First-principles data

Y3Cu3Si (C2/m); r²SCAN; N_4d(EF) of Y in states/(eV·Y atom): 1.00; N_3d(EF) of Cu in states/(eV·Cu atom): 0.096; N_3p(EF) of Si in states/(eV·Si atom): 0.29
potassium calcium bismuth chloride (KCa₂BiCl₈) (P2/m, monoclinic); r²SCAN+rVV10; me* (DOS): 3.2 m0; 300 K effective density of conduction-band states NC: 1.4e+20 cm^-3; energy distance from the lowest conduction band to the next: 0.34 eV; hole effective mass: 2.3 m0; density-of-states mass md* for holes: 5.4 m0; valence band effective density of states Nv at 300 K: 3.1e+20 cm^-3
Ni-Cu-In compound Ni₃Cu₃In₂ (Pmmm, orthorhombic); r²SCAN; shortest Ni–Cu distance: 2.60 angstrom; shortest Ni–In distance: 2.60 angstrom; shortest Cu–Cu bond length: 2.64 angstrom
Ba3Cu2Ga9 (Immm); r²SCAN; average QTAIM atomic volume of Ba: 27.2 Å3; average QTAIM atomic volume of Cu: 16.6 Å3; average QTAIM atomic volume of Ga: 21.9 Å3